First-principles data

Within DFT-r2SCAN, Y3P2Te [P-3m1] is found to have a ρλ along the worst axis of 114 ×10⁻¹⁶ Ω m². Within r2SCAN+U shifted to the HSE06 gap, MnPtF6 [R-3, no. 148] is found to have a real part of the refractive index at 589 nm with the electric field perpendicular to c of 1.86 and a RI at 589 nm (along c) of 1.93. Ba2RuAuN [P4/mmm, no. 123] was studied in r2SCAN+rVV10, where its Ru quadrupolar coupling constant C_Q (absolute value) equals 303 MHz, its position of the highest-frequency peak in the ruthenium NQR spectrum equals 90.9 MHz, its main component V_zz of the EFG tensor at N equals -5.82 ×10²¹ V/m², its EFG asymmetry (N) equals 0.00, its N quadrupolar coupling constant C_Q (absolute value) equals 2.88 MHz and its position of the highest-frequency peak in the nitrogen NQR spectrum equals 2.16 MHz. Within r2SCAN shifted to the HSE06 gap, Cs4RbK3F8 [R-3m, no. 166] is found to have a real part of the refractive index at 589 nm with the electric field perpendicular to c of 1.49 and a RI at 589 nm (along c) of 1.48. Within DFT-r2SCAN, AgPbCdO4 [Imma, no. 74] is found to have a closest Ag–O contact distance of 2.17 Å, a closest Pb–O contact distance of 2.19 Å and a closest Cd–O contact distance of 2.20 Å. Within r2SCAN+rVV10, (S8)3(AsI3) [R3m, no. 160] is found to have an effective mass of conduction electrons within the a–b plane of 33 m0 and an electron m* (∥ c) of 1.6 m0. ZrTiF6 [R-3m, no. 166] was studied in r2SCAN+U, where its Bader volume averaged over Zr sites equals 10.0 Å³, its Bader volume averaged over Ti sites equals 10.9 Å³ and its Bader volume averaged over F sites equals 17.0 Å³. CuZn2AlS4 [I-42m, no. 121] was studied in DFT-r2SCAN, where its bulk modulus B equals 83 GPa. Within DFT-r2SCAN, MoFe3Pt4 [Pmma, no. 51] is found to have a g(E_F) of 0.48 per eV per atom. Within DFT-r2SCAN, Zr12Co5Bi [Immm, no. 71] is found to have a Zr 4d contribution to N(E_F) in states per eV per Zr atom of 0.78, a Co 3d contribution to N(E_F) in states per eV per Co atom of 0.39, a Bi 6s contribution to N(E_F) in states per eV per Bi atom of 0.022 and a Bi 6p contribution to N(E_F) in states per eV per Bi atom of 0.16. Within r2SCAN + spin-orbit coupling, BaLa2GeN4 [Cmcm, no. 63] is found to have a valence-band spin-splitting energy of 0.00 meV, a linear spin-splitting coefficient for holes of 0.00 eV Å, a spin splitting of the conduction band of 0.00 meV and a conduction-band spin-splitting constant α of 0.00 eV Å. Within DFT-r2SCAN, KZn2(HPO4)(PO4) [P-1, no. 2] is found to have a closest H–O contact distance of 1.00 Å, a closest P–O contact distance of 1.52 Å, a closest Zn–O contact distance of 1.90 Å and a closest K–O contact distance of 2.70 Å. Ce2NiF10·8H2O [P21/c] was studied in r2SCAN+U+rVV10, where its mean atomic volume equals 9 A^3/atom. Within r2SCAN+rVV10, CsRb2Te2 [Cmcm, no. 63] is found to have a main component V_zz of the EFG tensor at Cs of 4.59 ×10²¹ V/m², an EFG asymmetry (Cs) of 0.25, a Cs quadrupolar coupling constant C_Q (absolute value) of 0.381 MHz and a position of the highest-frequency peak in the cesium NQR spectrum of 0.081 MHz. Within r2SCAN+rVV10 shifted to the HSE06 gap, C12H14Cl2O4 [C2/c, no. 15] is found to have a refractive index n for 589 nm light polarised at 53° to the c axis of 1.54, a refractive index for 589 nm light polarised at an angle of 30° to the a-axis of 1.76 and a refractive index for 589 nm light polarised parallel to the b-axis of 2.14. Within DFT-r2SCAN, V3SnN [Cmcm, no. 63] is found to have a mean atomic volume of 14 A^3/atom. Within DFT-r2SCAN, V5Cr4Pd [P4/mmm, no. 123] is found to have a Bader volume averaged over V sites of 11.4 Å³, a Bader volume averaged over Cr sites of 13.9 Å³ and a Bader volume averaged over Pd sites of 18.6 Å³. Within DFT-r2SCAN, Na5MoO4N [Cmcm, no. 63] is found to have a Pugh ratio (K/G) of 1.80, a longitudinal wave velocity of 5.90 km s⁻¹, a shear-wave speed c_s of 3.33 km s⁻¹, a v_m of 3.70 km s⁻¹, a characteristic Debye temperature Θ of 461 K and a minimal lattice thermal conductivity (k_min) of 1.2 W/(m·K). Within r2SCAN+rVV10, C11H11ClN2O6S [P-1, no. 2] is found to have a calculated lowest direct bandgap of 3.56 eV. MgHfZr2 [P4/mmm, no. 123] was studied in DFT-r2SCAN, where its real part of the dielectric function at 633 nm equals -5.3 and its imaginary part of the relative permittivity at 633 nm equals 23. Within DFT-r2SCAN, YNiCuGa2 [I-4m2, no. 119] is found to have a reflectance (λ = 450 nm) of 41 %, a reflectance (λ = 550 nm) of 49 %, a reflectance (λ = 633 nm) of 54 % and a reflectance (λ = 650 nm) of 58 %. HgHfGeO5 [C2/c, no. 15] was studied in DFT-r2SCAN, where its ΔE_hull equals 48 meV atom⁻¹, its cohesive energy per atom equals 5.29 eV/atom, its mass density equals 7.73 g/cc and its formation energy with SOC equals -2.169 eV/atom. Within r2SCAN+rVV10, CDW phase of 1T-TiSe2 is found to have a g(E_F) of 0.083 per eV per atom. Within DFT-r2SCAN, Mg3RuAg2In3 [P-62m, no. 189] is found to have an interband ε_2 at 0.5 eV of 99, an interband ε_2 at 0.75 eV of 57, an interband ε_2 at 1 eV of 36, an interband ε_2 at 1.25 eV of 29, an interband ε_2 at 1.5 eV of 26 and an interband ε_2 at 2 eV of 20.